First-principles data

Compound  Symmetry  Functional  Remark  Result
Mg5Pd2  Ibam, #72  r²SCAN  -  interband ε2 (3 eV) 5.0; interband ε2 (5 eV) 2.5
SrNbAsO6  P312  r²SCAN  -  volume 13.5 Å³ per atom
MgAu5In2  I4/mmm, #139  r²SCAN  -  mean interband ε2 from 800 to 2500 nm 46
Tl3Sc2US6  C2/m, #12  r²SCAN  -  volume 24.8 Å³ per atom
YPt2Sn  P6_3/mmc, #194  r²SCAN  -  resistivity times mean free path along worst axis 26.0 ×10⁻¹⁶ Ω m²
Li3Ce2PuS6  C2/m, #12  r²SCAN  -  electrons per atom (filled shells, Ce 5d) 1.8; electrons per atom (filled shells, Ce 4f) 1.2; band centre from the valence band top (filled shells, Ce 4f) -0.35 eV; electrons per atom (filled shells, Pu 6d) 2.0; electrons per atom (filled shells, Pu 5f) 5.3; band centre from the valence band top (filled shells, Pu 5f) -1.20 eV
C9H19ClN2O2S2Si  Pc, #7  r2SCAN+rVV10  -  formation energy -0.34 eV per atom
NiGa2Cl8  C2/c, #15  r2SCAN+U+rVV10  -  elastic constant (C44) 8.2 GPa; elastic constant (C55) 14.5 GPa; elastic constant (C66) 8.0 GPa; elastic constant (C15) -9.6 GPa; elastic constant (C25) -0.4 GPa; elastic constant (C35) -7.6 GPa
Na4TlCl5  Immm, #71  r2SCAN+rVV10  -  theoretical band gap 3.30 eV
Ba6AuGa2N  P21/c  r²SCAN  -  magnetisation 0.061 T; spin polarisation at Fermi level -97 %
chalcopyrite lithium indium telluride  -  r2SCAN + spin-orbit coupling  -  valence split off energy 0.83 eV; valence spin splitting 0.00 meV; valence spin splitting coefficient α 0.12 eV Å; conduction spin splitting 0.00 meV; conduction spin splitting coefficient α 0.06 eV Å
Mg4AgGa  C2/m  r²SCAN  metallic, and in good metals electrons carry most of the heat  bulk over shear modulus 2.57; longitudinal sound speed 4.48 km/s; transverse sound speed 2.27 km/s; mean sound speed 2.54 km/s; Debye temperature 280 K; minimum lattice thermal conductivity 0.69 W/(m K)
Tl2AgCrCl6  C2/m  r2SCAN+U+rVV10  -  nearest neighbours (Cr–Cl) 2.36 Å; nearest neighbours (Ag–Cl) 2.62 Å; nearest neighbours (Tl–Cl) 3.21 Å
ScIn2  I41/amd  r²SCAN  -  interband ε2 (3 eV) 14; interband ε2 (5 eV) 8.0
Cu5Zn3  P4/mmm, #123  r²SCAN  -  interband ε2 (3 eV) 5.1; interband ε2 (5 eV) 5.9
Sr3Cu2As4  C2/m, #12  r²SCAN  -  interband ε2 (0.5 eV) 18; interband ε2 (0.75 eV) 16; interband ε2 (1 eV) 18; interband ε2 (1.25 eV) 17; interband ε2 (1.5 eV) 13; interband ε2 (2 eV) 14